First-principles data

Formula & Symmetry & Case & Theory & Remark & Result \\
\hline
PdCrTiO6 & P42nm & at 600 K & r2SCAN meta-GGA & - & phonon thermal conductivity along the a axis 3.3 W m⁻¹ K⁻¹; b-direction phonon thermal conductivity k$_{ph}$ 3.3 W m⁻¹ K⁻¹; lattice thermal conductivity along the c axis 2.7 W m⁻¹ K⁻¹ \\
AgBiCr4O14 & I4 & - & r2SCAN meta-GGA & has imaginary modes & ε$_{inf}$ 4.84; ionic part of the relative permittivity 18.1; index of refraction 2.20; optical birefringence 0.204; reflectance R (hν < E$_g$) 0.141; electronic polarisability 39.4 Å³ per formula unit \\
Ca3Cu2O5 & Immm & Ca 2p3/2 core level & HSE06 hybrid DFT & - & binding energy relative to the valence band maximum 343.23 eV \\
K$_2$Hf$_2$O$_5$ & Pnna & - & HSE06 hybrid DFT & - & ε$_{inf}$ 3.29; index of refraction 1.81; optical birefringence 0.081; reflectance R (hν < E$_g$) 0.084; electronic polarisability 14.0 Å³ per formula unit \\
Sr3P14 & P21/c & at 300 K & r2SCAN meta-GGA & - & median phonon MFP for thermal transport 5.8 nm; median phonon group velocity (heat-carrying modes) 1.5 km s⁻¹; median relaxation time of heat-carrying phonons 4.1 ps \\
RhSeF & C2/m & at 600 K & r2SCAN+rVV10 & - & median phonon MFP for thermal transport 17 nm; median phonon group velocity (heat-carrying modes) 2.4 km s⁻¹; median relaxation time of heat-carrying phonons 6.7 ps \\
ZrIrSb & F-43m & at 600 K & r2SCAN meta-GGA & - & cubic anharmonicity of the forces at classical thermal amplitudes as a percentage of the harmonic term 17; percentage of the inverse lifetime of heat-carrying phonons due to four-phonon collisions 10; percent of lattice heat conduction due to interband phonon tunneling 1 \\
KP$_4$N$_7$ & Pnma & - & r2SCAN meta-GGA & - & ΔH$_f$ -0.65 eV/atom \\
Ba$_2$Se$_3$S & P1 & - & r2SCAN+rVV10 & - & mean on-site force constant Φ$_{ii}$ of Ba 71 N/m; mean on-site force constant Φ$_{ii}$ of Se 91 N/m; mean on-site force constant Φ$_{ii}$ of S 89 N/m \\
MgInAlF$_6$ & P312 & - & r2SCAN meta-GGA & signs depend on the cell's orientation & linear electrooptic coefficient r22 (ionic term) -0.41 pm/V; linear electrooptic coefficient r41 (ionic term) 0.06 pm/V \\
CuNiF$_6$ & R-3 & - & r2SCAN+U & - & mean on-site force constant Φ$_{ii}$ of Cu 373 N/m; mean on-site force constant Φ$_{ii}$ of Ni 353 N/m; mean on-site force constant Φ$_{ii}$ of F 136 N/m \\
IrGe & Pnma & - & r2SCAN meta-GGA & - & a-axis plasma energy 3.7 eV; plasma energy ħω_p in the b direction 6.4 eV; c-axis plasma frequency 4.9 eV \\
GdMn$_2$O$_5$ & Pbam & - & r2SCAN+U & - & rms displacement u$_{rms}$ of O along [100] at T = 298 K 0.078 Å; b-axis RMS displacement of O at 298 K 0.071 Å; root-mean-square displacement of oxygen along the c axis at 298 K 0.065 Å \\
KAg2IrCl6 & R-3 & - & r2SCAN+rVV10 & - & square root of the per-axis mean-square displacement (MSD) of K at 0 K 0.069 Å; square root of the per-axis mean-square displacement (MSD) of Ag at 0 K 0.058 Å; square root of the per-axis mean-square displacement (MSD) of Ir at 0 K 0.036 Å; square root of the per-axis mean-square displacement (MSD) of Cl at 0 K 0.062 Å \\
Nd4O4Se3 & Amm2 & - & r2SCAN+SOC & - & undoped Seebeck coefficient at 900 K -341 uV/K \\
CuZn$_3$InS$_5$ & P1 & holes & HSE06+SOC & - & Seebeck coefficient α for a doping density of 1e+18/cm³ at 600 K 668 uV/K; Seebeck coefficient α for a doping density of 1e+19/cm³ at 600 K 470 uV/K; Seebeck coefficient α for a doping density of 1e+20/cm³ at 600 K 280 uV/K; Seebeck coefficient α for a doping density of 1e+21/cm³ at 600 K 118 uV/K \\